{"compound": "α-cristobalite SiO₂(101) with single silanols (one OH per surface Si) at 4.9 per nm²", "system": "reaction O-Hf(OMe)3* + H2O + H2O → O-Hf(OH)(OMe)2* + MeOH + H2O (co-reactant's ligand exchange; following O-H* + Hf(OMe)4 → O-Hf(OMe)3* + MeOH; the grafted Hf is bonded to one O and one OH of the surface), A = 1.63 nm² per surface cell", "method": "r2SCAN+rVV10", "remark": "this method missed its lab check on barriers; a lower path may exist", "activation energy with respect to the adsorbed reactant [eV]": 0.56, "saddle-point energy relative to the separated reactants [eV]": -1.35, "activation energy of the reverse reaction starting from the adsorbed products [eV]": 0.19, "overall energy barrier including desorption (largest rise from any state to a later one) [eV]": 1.94}
{"compound": "Si(111):H with one H per top Si", "system": "etch step (*Si)3SiH + HBr(g) → (*Si)3SiBr + H2(g) (HBr replacing H), surface area of 1.15 nm² per cell", "method": "ωB97M-V//r2SCAN+rVV10", "remark": "r2SCAN+rVV10 missed its lab check on barriers", "reaction barrier with respect to the adsorbed reactant [eV]": 1.40, "transition-state energy vs. reactants at infinite separation [eV]": 1.28, "Ea,rev (from the adsorbed products) [eV]": 2.25, "overall barrier including desorption (largest rise from any state to a later one) [eV]": 1.40}